DFT results

Q: What does r2SCAN give for Mg3Y6Al2In (Immm)?
A: The softest optical mode frequency at q = 0 (negative if unstable) is 51.21 cm-1.

Q: What does PET-OMat-S (machine-learned potential) give for spinel cadmium indium oxide (-1% [001] uniaxial strain)?
A: The softest optical mode frequency at q = 0 (negative if unstable) is 78.35 cm-1.